First-principles data

NaBaTeF (P4/nmm, #129)
functional: PET-MAD-S 1.6+D3(BJ) (machine-learned potential)
K0: 33 GPa